Relaxed structures from a DFT study of an N vacancy near the interface of pseudomorphic Al0.5Ga0.5N on GaN(0001)

They can include metastable forms and reference structures, such as a clean host or a free molecule. Learned potentials proposed many of the starting structures, and made any amorphous part.

A periodic cell (Al80Ga240N319, charge -1), relaxed in HSE06:
639
Lattice="12.7344 11.0283 0 -12.7344 11.0283 0 0 0 25.6158" pbc="T T T"
N 0.007 1.842 0.717
N -4.772 4.592 0.679
N -1.582 4.593 0.713
N 1.594 4.593 0.674
N 4.785 4.595 0.72
N -6.364 7.348 0.682
N 0.005 7.347 0.67
N -3.176 7.35 0.723
N 3.186 7.352 0.722
N 6.374 7.353 0.688
N -11.135 10.109 0.727
N -7.955 10.104 0.686
N -4.767 10.107 0.729
N -1.588 10.105 0.68
N 1.598 10.109 0.723
N 4.778 10.107 0.68
N 7.967 10.111 0.726
N 11.147 10.109 0.68
N -9.546 12.863 0.677
N -6.356 12.862 0.738
N -3.177 12.863 0.687
N 0.008 12.867 0.728
N 3.186 12.864 0.681
N 6.374 12.866 0.725
N 9.553 12.864 0.677
N -4.764 15.624 0.694
N -1.581 15.625 0.731
N 1.596 15.622 0.683
N 4.782 15.623 0.727
N -3.173 18.383 0.729
N 0.004 18.379 0.683
N 3.191 18.38 0.728
Ga -3.181 3.673 1.326
Ga 0.011 3.679 1.34
Ga 3.187 3.673 1.323
Ga -4.775 6.428 1.331
Ga -1.579 6.433 1.337
Ga 1.592 6.427 1.328
Ga 4.785 6.434 1.338
Ga -9.541 9.192 1.348
Ga -6.366 9.185 1.335
Ga -3.172 9.19 1.345
Ga 0.001 9.183 1.327
Ga 3.193 9.19 1.343
Ga 6.367 9.188 1.334
Ga 9.562 9.195 1.347
Ga -7.959 11.943 1.333
Ga -1.589 11.941 1.334
Ga 1.602 11.948 1.346
Ga 4.775 11.942 1.332
Ga 7.969 11.95 1.345
Ga 11.144 11.946 1.328
Ga -11.132 11.952 1.34
Ga -6.356 14.708 1.344
Ga -3.179 14.7 1.339
Ga 0.012 14.706 1.349
Ga 3.184 14.7 1.334
Ga 6.377 14.705 1.345
Ga -4.772 17.46 1.338
Ga -1.58 17.465 1.35
Ga 1.592 17.458 1.335
Ga 4.785 17.463 1.347
Ga 0 20.216 1.333
Ga -4.762 11.947 1.352
N -3.183 3.675 3.289
N 0.004 3.677 3.298
N 3.184 3.675 3.289
N -4.776 6.431 3.293
N -1.587 6.433 3.296
N 1.592 6.431 3.291
N 4.779 6.435 3.299
N -9.547 9.191 3.304
N -6.367 9.188 3.297
N -3.179 9.19 3.302
N 0.001 9.188 3.291
N 3.188 9.191 3.3
N 6.368 9.19 3.296
N 9.555 9.192 3.304
N -11.139 11.949 3.299
N -7.959 11.945 3.295
N -4.769 11.947 3.308
N -1.59 11.945 3.296
N 1.596 11.948 3.303
N 4.775 11.946 3.294
N 7.963 11.948 3.302
N 11.143 11.946 3.291
N -6.362 14.706 3.303
N -3.181 14.703 3.3
N 0.005 14.705 3.306
N 3.184 14.703 3.296
N 6.371 14.705 3.302
N -4.773 17.461 3.299
N -1.587 17.463 3.307
N 1.592 17.46 3.297
N 4.779 17.462 3.304
N 0 20.217 3.295
Ga 0.001 1.838 3.926
Ga -4.772 4.595 3.93
Ga -1.591 4.594 3.925
Ga 1.596 4.595 3.928
Ga 4.777 4.595 3.925
Ga -6.364 7.352 3.934
Ga -3.182 7.35 3.926
Ga 0.003 7.352 3.928
Ga 3.185 7.351 3.925
Ga 6.369 7.353 3.932
Ga -11.142 10.11 3.928
Ga -7.956 10.11 3.934
Ga -4.774 10.108 3.932
Ga -1.588 10.109 3.932
Ga 1.593 10.107 3.927
Ga 4.778 10.109 3.933
Ga 7.96 10.109 3.931
Ga 11.145 10.111 3.933
Ga -9.548 12.868 3.929
Ga -6.366 12.866 3.929
Ga -3.179 12.866 3.937
Ga 0.002 12.865 3.932
Ga 3.187 12.866 3.934
Ga 6.368 12.865 3.93
Ga 9.554 12.867 3.93
Ga -4.772 15.624 3.935
Ga -1.59 15.623 3.934
Ga 1.595 15.624 3.936
Ga 4.776 15.622 3.931
Ga -3.182 18.381 3.933
Ga 0.003 18.382 3.936
Ga 3.184 18.38 3.932
N -0.002 1.838 5.886
N -4.778 4.596 5.889
N -1.595 4.595 5.884
N 1.59 4.596 5.886
N 4.774 4.595 5.886
N -6.369 7.353 5.892
N -3.186 7.353 5.886
N -0.002 7.353 5.887
N 3.182 7.353 5.886
N 6.367 7.353 5.891
N -11.144 10.109 5.889
N -7.96 10.11 5.892
N -4.778 10.11 5.891
N -1.593 10.111 5.89
N 1.59 10.11 5.887
N 4.775 10.11 5.891
N 7.957 10.109 5.891
N 11.141 10.109 5.891
N -9.552 12.867 5.888
N -6.369 12.867 5.889
N -3.184 12.868 5.895
N -0.001 12.867 5.891
N 3.183 12.867 5.893
N 6.365 12.866 5.89
N 9.549 12.866 5.888
N -4.776 15.624 5.893
N -1.593 15.624 5.894
N 1.591 15.625 5.894
N 4.773 15.624 5.891
N -3.185 18.381 5.893
N -0.001 18.381 5.894
N 3.182 18.381 5.892
Ga -3.186 3.676 6.52
Ga -0.002 3.676 6.519
Ga 3.182 3.677 6.521
Ga -4.777 6.434 6.523
Ga -1.595 6.434 6.518
Ga 1.591 6.434 6.519
Ga 4.774 6.433 6.521
Ga -9.553 9.192 6.526
Ga -6.369 9.192 6.526
Ga -3.186 9.191 6.523
Ga -0.001 9.192 6.521
Ga 3.182 9.19 6.522
Ga 6.366 9.19 6.526
Ga 9.549 9.191 6.527
Ga -11.144 11.948 6.521
Ga -7.96 11.949 6.524
Ga -4.778 11.949 6.526
Ga -1.593 11.948 6.526
Ga 1.59 11.947 6.525
Ga 4.774 11.947 6.526
Ga 7.957 11.947 6.525
Ga 11.141 11.948 6.522
Ga -6.37 14.705 6.524
Ga -3.185 14.706 6.528
Ga -0.002 14.705 6.528
Ga 3.182 14.705 6.527
Ga 6.365 14.704 6.524
Ga -4.777 17.462 6.527
Ga -1.594 17.462 6.529
Ga 1.591 17.463 6.528
Ga 4.773 17.462 6.526
Ga -0.001 20.22 6.526
N -3.192 3.675 8.476
N -0.008 3.676 8.477
N 3.179 3.678 8.476
N -4.782 6.435 8.48
N -1.6 6.436 8.476
N 1.587 6.437 8.475
N 4.771 6.434 8.479
N -9.556 9.192 8.486
N -6.373 9.193 8.483
N -3.19 9.193 8.482
N -0.005 9.195 8.477
N 3.179 9.192 8.481
N 6.362 9.19 8.483
N 9.545 9.19 8.487
N -11.147 11.947 8.479
N -7.963 11.95 8.481
N 1.587 11.949 8.485
N 4.771 11.948 8.483
N 7.953 11.946 8.484
N 11.136 11.946 8.478
N -4.782 11.95 8.486
N -1.597 11.951 8.483
N -6.372 14.706 8.483
N -3.189 14.707 8.486
N -0.005 14.706 8.487
N 3.179 14.706 8.484
N 6.361 14.704 8.484
N -4.781 17.462 8.485
N -1.596 17.463 8.488
N 1.587 17.464 8.486
N 4.77 17.463 8.486
N -0.004 20.22 8.484
Ga -0.006 1.836 9.112
Ga -4.781 4.597 9.114
Ga -1.602 4.597 9.108
Ga 1.587 4.598 9.108
Ga 4.768 4.596 9.117
Ga -6.372 7.356 9.117
Ga -3.191 7.354 9.116
Ga -0.006 7.356 9.106
Ga 3.18 7.353 9.114
Ga 6.361 7.352 9.121
Ga -11.149 10.112 9.121
Ga -7.964 10.114 9.12
Ga -4.782 10.112 9.12
Ga -1.596 10.113 9.115
Ga 1.586 10.109 9.118
Ga 4.772 10.109 9.118
Ga 7.952 10.108 9.123
Ga 11.138 10.11 9.119
Ga -9.555 12.869 9.114
Ga -6.375 12.869 9.124
Ga -3.189 12.87 9.119
Ga -0.006 12.867 9.121
Ga 3.18 12.867 9.118
Ga 6.361 12.866 9.12
Ga 9.546 12.867 9.115
Ga -4.782 15.625 9.123
Ga -1.599 15.625 9.123
Ga 1.588 15.626 9.12
Ga 4.769 15.624 9.12
Ga -3.191 18.38 9.124
Ga -0.004 18.384 9.121
Ga 3.177 18.383 9.122
N -0.012 1.831 11.066
N -4.785 4.599 11.07
N -1.612 4.598 11.063
N 1.58 4.601 11.061
N 4.763 4.595 11.072
N -6.375 7.358 11.073
N -3.198 7.356 11.073
N -0.013 7.361 11.058
N 3.179 7.354 11.069
N 6.358 7.351 11.076
N -11.153 10.112 11.08
N -7.966 10.117 11.076
N -4.787 10.113 11.078
N -1.599 10.116 11.07
N 1.583 10.109 11.076
N 4.772 10.11 11.075
N 7.947 10.105 11.082
N 11.137 10.11 11.075
N -9.558 12.871 11.066
N -6.38 12.87 11.082
N -3.19 12.872 11.074
N -0.009 12.867 11.08
N 3.179 12.869 11.075
N 6.357 12.865 11.079
N 9.543 12.866 11.07
N -4.786 15.626 11.079
N -1.602 15.625 11.083
N 1.587 15.627 11.076
N 4.764 15.625 11.079
N -3.195 18.379 11.083
N -0.005 18.385 11.078
N 3.173 18.384 11.082
Ga -3.198 3.675 11.713
Ga -0.017 3.675 11.681
Ga 3.17 3.679 11.713
Ga -4.787 6.435 11.715
Ga -1.6 6.437 11.696
Ga 1.58 6.444 11.696
Ga 4.766 6.428 11.717
Ga -9.558 9.198 11.712
Ga -6.379 9.195 11.72
Ga -3.191 9.196 11.705
Ga -0.012 9.193 11.713
Ga 3.179 9.19 11.708
Ga 6.356 9.183 11.725
Ga 9.545 9.191 11.712
Ga 1.587 11.949 11.708
Ga 4.766 11.944 11.72
Ga 7.953 11.946 11.709
Ga 11.133 11.947 11.718
Ga -11.147 11.955 11.71
Ga -7.974 11.955 11.726
Ga -4.784 11.954 11.71
Ga -1.603 11.95 11.719
Ga -6.383 14.711 11.721
Ga -3.197 14.707 11.723
Ga -0.006 14.708 11.71
Ga 3.173 14.704 11.72
Ga 6.36 14.706 11.706
Ga -4.789 17.461 11.726
Ga -1.598 17.465 11.713
Ga 1.582 17.464 11.722
Ga 4.769 17.466 11.708
Ga -0.008 20.222 11.724
N -0.006 3.687 13.619
N 1.546 6.444 13.645
N -1.577 6.455 13.647
N -3.234 3.657 13.676
N 3.124 3.67 13.665
N -4.819 6.419 13.681
N 4.79 6.437 13.669
N -9.531 9.216 13.666
N -6.409 9.18 13.685
N -3.164 9.214 13.658
N -0.043 9.184 13.676
N 3.207 9.208 13.66
N 6.326 9.162 13.692
N 9.573 9.207 13.665
N -8.006 11.944 13.69
N -1.631 11.937 13.684
N 4.737 11.927 13.686
N 11.101 11.929 13.683
N -11.118 11.977 13.662
N -4.754 11.972 13.661
N 1.615 11.966 13.661
N 7.978 11.96 13.662
N -6.362 14.729 13.672
N -3.226 14.693 13.687
N 0.022 14.726 13.664
N 3.145 14.688 13.686
N 6.384 14.721 13.659
N -4.818 17.446 13.691
N 1.554 17.449 13.688
N -1.568 17.484 13.666
N 4.796 17.483 13.662
N -0.034 20.208 13.691
Al 1.547 4.615 14.206
Ga -0.006 1.846 14.276
Al -4.791 4.596 14.264
Ga -1.607 4.599 14.267
Ga 4.733 4.582 14.332
Ga 3.176 7.347 14.282
Al 6.344 7.336 14.286
Al -6.379 7.359 14.267
Ga -3.193 7.359 14.275
Al -0.016 7.359 14.254
Ga -11.146 10.13 14.295
Al -7.971 10.123 14.272
Ga -4.783 10.118 14.282
Al -1.604 10.116 14.265
Ga 1.587 10.109 14.28
Al 4.765 10.103 14.272
Ga 7.949 10.103 14.286
Al 11.133 10.111 14.271
Al -9.567 12.897 14.292
Ga -6.377 12.876 14.29
Al -3.195 12.872 14.271
Ga -0.004 12.87 14.282
Al 3.176 12.865 14.268
Ga 6.361 12.866 14.282
Al 9.538 12.864 14.266
Al -4.796 15.623 14.275
Ga -1.6 15.628 14.286
Al 1.583 15.627 14.269
Ga 4.768 15.628 14.281
Ga -3.193 18.38 14.288
Al -0.008 18.387 14.273
Ga 3.178 18.391 14.284
N 1.416 4.649 16.039
N -0.067 7.361 16.146
N 0.019 1.862 16.233
N -4.831 4.578 16.158
N -1.615 4.619 16.22
N -6.411 7.339 16.162
N 6.308 7.308 16.184
N -3.174 7.377 16.231
N 3.202 7.359 16.238
N -7.997 10.102 16.163
N -4.753 10.131 16.238
N -1.636 10.103 16.16
N 1.616 10.124 16.238
N 4.736 10.083 16.166
N 7.975 10.114 16.244
N 11.104 10.092 16.166
N 3.148 12.847 16.164
N 9.506 12.843 16.162
N -9.591 12.885 16.18
N -6.339 12.882 16.239
N -3.22 12.855 16.166
N 0.027 12.885 16.239
N 6.388 12.879 16.239
N -4.82 15.604 16.164
N -1.566 15.645 16.242
N 1.556 15.609 16.164
N 4.794 15.643 16.238
N -3.163 18.395 16.244
N -0.035 18.372 16.169
N 3.206 18.407 16.242
N 4.741 4.573 16.284
N -11.116 10.151 16.255
Ga -3.219 3.67 16.802
Al -0.036 3.698 16.768
Ga -4.797 6.43 16.803
Al -1.606 6.442 16.789
Ga 1.548 6.437 16.77
Al -9.548 9.209 16.808
Ga -6.385 9.195 16.808
Al -3.187 9.199 16.8
Ga -0.023 9.194 16.803
Al 3.183 9.177 16.806
Ga 6.344 9.16 16.816
Al 9.551 9.191 16.807
Ga -1.607 11.949 16.809
Al 1.595 11.947 16.803
Ga 4.761 11.932 16.809
Al 7.956 11.941 16.803
Ga 11.131 11.947 16.806
Al -11.12 11.995 16.828
Ga -7.981 11.968 16.807
Al -4.775 11.956 16.81
Al -6.387 14.706 16.827
Ga -3.204 14.706 16.815
Al 0.002 14.71 16.804
Ga 3.168 14.698 16.808
Al 6.359 14.705 16.802
Ga -4.797 17.447 16.819
Al -1.589 17.47 16.808
Ga 1.579 17.463 16.809
Al 4.773 17.47 16.803
Ga -0.006 20.229 16.813
Al 4.748 6.38 16.851
Ga 2.96 3.74 16.978
N -0.045 3.7 18.668
N 4.791 6.344 18.741
N 1.535 6.441 18.734
N -1.573 6.457 18.686
N -9.51 9.215 18.702
N -3.146 9.208 18.695
N 3.221 9.187 18.7
N 9.591 9.211 18.701
N -11.035 12.041 18.728
N -4.714 11.954 18.702
N 1.632 11.959 18.697
N 7.99 11.953 18.698
N -6.222 14.699 18.697
N 0.049 14.723 18.698
N 6.391 14.718 18.697
N -1.546 17.491 18.702
N 4.807 17.48 18.698
N -3.244 3.65 18.762
N -4.812 6.409 18.764
N 6.328 9.137 18.774
N -6.388 9.16 18.767
N -0.037 9.177 18.763
N -7.938 11.895 18.76
N -1.613 11.929 18.768
N 4.745 11.915 18.768
N 11.121 11.931 18.765
N -3.176 14.688 18.774
N 3.154 14.681 18.767
N -4.795 17.438 18.777
N 1.564 17.446 18.769
N -0.012 20.223 18.773
Al 1.56 4.584 19.162
Ga 0.03 1.86 19.322
Al -4.793 4.587 19.333
Ga -1.619 4.605 19.327
Al -6.372 7.344 19.334
Ga 3.204 7.308 19.328
Al 6.337 7.289 19.343
Ga -3.181 7.357 19.329
Al -0.017 7.352 19.322
Al -7.949 10.098 19.337
Ga -4.76 10.112 19.336
Al -1.596 10.107 19.334
Ga 1.606 10.099 19.331
Al 4.769 10.085 19.335
Ga 7.96 10.095 19.334
Al 11.144 10.112 19.335
Ga -11.106 10.16 19.338
Ga -6.33 12.873 19.34
Al -3.175 12.865 19.338
Ga 0.017 12.868 19.335
Al 3.182 12.855 19.334
Ga 6.375 12.862 19.334
Al 9.546 12.857 19.329
Al -4.745 15.617 19.348
Ga -1.563 15.634 19.338
Al 1.593 15.622 19.336
Ga 4.78 15.627 19.335
Ga -3.173 18.386 19.34
Al 0.005 18.393 19.336
Ga 3.193 18.393 19.337
Ga 4.756 4.317 19.425
Al -9.395 12.955 19.388
N 1.601 4.544 21.113
N -4.808 4.571 21.227
N -6.396 7.327 21.229
N -0.029 7.322 21.217
N 6.348 7.333 21.238
N -7.98 10.084 21.233
N -1.619 10.084 21.228
N 4.745 10.083 21.229
N 11.115 10.09 21.229
N -3.202 12.844 21.234
N 3.155 12.843 21.227
N 9.521 12.844 21.223
N -4.777 15.602 21.245
N 1.568 15.604 21.229
N -0.025 18.364 21.229
N 0.039 1.852 21.287
N -1.555 4.611 21.289
N -3.15 7.366 21.294
N 3.224 7.36 21.296
N -11.103 10.127 21.301
N -4.735 10.121 21.301
N 1.628 10.121 21.294
N 7.995 10.125 21.297
N -9.569 12.825 21.273
N -6.312 12.88 21.313
N 0.041 12.882 21.298
N 6.401 12.88 21.296
N -1.541 15.643 21.302
N 4.81 15.639 21.298
N -3.142 18.399 21.303
N 3.221 18.399 21.3
N 4.872 4.628 21.416
Al 0.035 3.679 21.82
Ga 3.22 3.672 21.841
Ga 1.6 6.397 21.818
Ga -3.185 3.667 21.858
Ga -4.78 6.424 21.862
Al -1.58 6.432 21.857
Al 4.801 6.436 21.878
Al -9.536 9.196 21.867
Ga -6.367 9.18 21.866
Al -3.17 9.188 21.865
Ga 0 9.174 21.858
Al 3.193 9.181 21.86
Ga 6.366 9.179 21.862
Al 9.564 9.194 21.865
Al -11.128 11.949 21.866
Ga -7.942 11.938 21.878
Al -4.754 11.946 21.871
Ga -1.589 11.937 21.865
Al 1.605 11.944 21.863
Ga 4.771 11.934 21.862
Al 7.97 11.947 21.861
Ga 11.143 11.945 21.856
Al -6.323 14.705 21.902
Ga -3.17 14.697 21.872
Al 0.018 14.706 21.868
Ga 3.181 14.695 21.864
Al 6.377 14.703 21.865
Ga -4.775 17.453 21.871
Al -1.576 17.467 21.867
Ga 1.589 17.457 21.865
Al 4.786 17.463 21.866
Ga 0 20.217 21.861
N 0.053 3.7 23.73
N -3.209 3.655 23.819
N 3.156 3.656 23.82
N -4.803 6.41 23.823
N 1.565 6.4 23.794
N -1.551 6.451 23.753
N 4.82 6.468 23.781
N -9.507 9.21 23.765
N -6.392 9.166 23.827
N -3.139 9.205 23.762
N -0.025 9.165 23.819
N 3.224 9.209 23.758
N 6.343 9.173 23.826
N 9.594 9.212 23.762
N -7.976 11.923 23.837
N -1.613 11.923 23.826
N 4.748 11.925 23.823
N 11.116 11.93 23.819
N -11.103 11.964 23.765
N -4.723 11.96 23.769
N 1.635 11.965 23.76
N 8.001 11.968 23.759
N -6.301 14.713 23.796
N -3.198 14.682 23.834
N 0.047 14.722 23.764
N 3.157 14.682 23.825
N 6.408 14.722 23.761
N -4.798 17.442 23.834
N 1.566 17.441 23.826
N -1.547 17.482 23.765
N 4.817 17.48 23.763
N -0.026 20.199 23.823
Ga 0.015 1.847 24.375
Al -4.771 4.59 24.394
Ga -1.571 4.594 24.371
Al 1.602 4.589 24.387
Ga 4.794 4.599 24.369
Al -6.364 7.347 24.398
Al 0.008 7.341 24.381
Ga -3.17 7.35 24.385
Ga 3.191 7.35 24.38
Al 6.373 7.353 24.404
Ga -11.131 10.113 24.389
Al -7.953 10.105 24.401
Ga -4.76 10.107 24.39
Al -1.586 10.102 24.395
Ga 1.604 10.108 24.384
Al 4.777 10.103 24.394
Ga 7.971 10.113 24.387
Al 11.147 10.11 24.394
Al -9.545 12.866 24.387
Ga -6.345 12.862 24.402
Al -3.174 12.861 24.402
Ga 0.015 12.867 24.389
Al 3.187 12.861 24.396
Ga 6.378 12.866 24.386
Al 9.555 12.863 24.392
Al -4.759 15.621 24.411
Ga -1.573 15.627 24.393
Al 1.597 15.621 24.399
Ga 4.788 15.625 24.389
Ga -3.169 18.385 24.391
Al 0.004 18.38 24.398
Ga 3.196 18.384 24.389
